cyclo[C(CH2CH3)CH2CH2CH2CH2CH] adsorbed on Mo(321)
functional: rev-vdW-DF2
minimum adsorbate–surface C–Mo distance: 2.19 angstrom
minimum adsorbate–surface H–Mo distance: 2.02 angstrom
longest C–C bond in the adsorbed species: 1.53 angstrom
intramolecular C–H bond length of the adsorbed species: 1.17 angstrom